With WC, we obtain for a neutral lithium vacancy in MnPd<sub>2</sub>Li (space group Fm-3m) (supercell size: 32 atoms) a D(E) averaged from about 0.4 eV below to about 0.4 eV above E<sub>F</sub> of 0.339 states/eV per atom, a spin polarization ratio near the Fermi energy of -5.10 % and a maximum local spin moment of 3.817 μB.

Calculations on a neutral arsenic vacancy in InAlAsSb (space group R3m) (28-atom cell, chemical potentials of the pure elements) with PBEsol yield an energy of formation of 1.07 eV.

With LDA, we obtain for ordered Mg<sub>0.75</sub>Cd<sub>0.25</sub>O (space group P-43m) an electron effective mass of 0.26 m_0.

Calculations on CoNi<sub>2</sub>Si<sub>6</sub> (space group Immm) with SevenNet-l3i5 (machine-learned potential) yield a formation energy per atom of -0.42 eV/atom.

With HSE06, we obtain for Nb<sub>2</sub>WVO<sub>8</sub> (space group Cmm2) (remark: not the ground state) a maximum local spin moment of 1.475 μB.

Experimentally, GaN (P63mc) has an ionisation energy of 7.5 eV (p-type; sum of electron affinity and band gap). Calculations on a (10-10) slab of wurtzite gallium(III) nitride (space group P6<sub>3</sub>mc) (8.4 Å thick) with r2SCAN yield an ionization energy of 5.88 eV.

With PBE, we obtain for a (110) slab of ordered Sc<sub>0.5</sub>Al<sub>0.5</sub>N (space group P4/mmm) (4.3 Å thick) an electron affinity χ of 2.52 eV.

Calculations on a (11-20) slab of ordered HgSe<sub>0.5</sub>Te<sub>0.5</sub> (space group P3m1) (8.9 Å thick) with HSE06 yield a calculated band gap of 1.43 eV.

With PBE, we obtain for LaLuTa<sub>2</sub>O<sub>8</sub> (space group C2) a calculated largest energy gap near the Fermi level of 4.017 eV and a calculated energy gap between occupied and unoccupied states of 4.017 eV.

Calculations on a (010) slab of hydrophilite (calcium chloride) (19.2 Å thick) with PBEsol yield an ionization energy of 7.83 eV.

In experiments on CaB6 (Pm-3m), the work function is 2.86 eV (thermionic emission). With PBEsol, we obtain for a (110) slab of calcium hexaboride (space group Pm-3m) (14.6 Å thick) an E<sub>vac</sub> − E<sub>F</sub> of 5.14 eV.

With PBE+D3(BJ), we obtain for a sheet of SbOBr (space group P4/nmm) (2 layers) an electron affinity χ of 5.01 eV.

With RPBE, we obtain for iron-site nickel in CrFeB<sub>4</sub> (space group P-6m2) (1 in every 4 substituted) (remark: doubtful: it includes the strain energy of another functional's geometry) an energy of substitution of 0.67 eV.

With PBE, we obtain for a (11-20) slab of AlNb<sub>2</sub> (space group P6<sub>3</sub>/mmc) (4.6 Å thick) (remark: doubtful: it includes the strain energy of another functional's geometry) a γ<sub>surf</sub> of 1.96 J/m^2.

Calculations on an isolated sheet of SnPt<sub>3</sub>S<sub>8</sub> (space group P-3m1) (number of layers: 1) with HSE06 yield a calculated min. direct gap of 2.614 eV.

Calculations on germanium-site antimony in ordered Ge<sub>0.125</sub>Si<sub>0.875</sub> (space group R3) (1 in every 4 substituted) with WC (remark: doubtful: it includes the strain energy of another functional's geometry) yield an energy of substitution of 0.56 eV.